With r2SCAN with HSE06's shift, we obtain for amorphous Ge36As13Te51 (at.%) (remark: a learned potential made the glass; this method failed a lab check: Tauc gap, between like materials) a calculated Tauc gap energy E_T of 0.511 eV.

Calculations on amorphous La85Al15 oxide with r2SCAN+rVV10 (remark: a learned potential made the glass; this method failed its lab check; its conductivities tend to be low) yield a thermal conductivity at 300 K from Allen-Feldman theory of 0.708 W/(m·K) and a thermal diffusivity (300 K) of 0.342 mm²/s.